DFT results

Formula, Space group, Functional, Mean atomic volume [A^3/atom]
Ta8Ge, "I4/mmm, #139", r2SCAN, 18
Bi3InAu2, "Amm2, #38", PBEsol, 25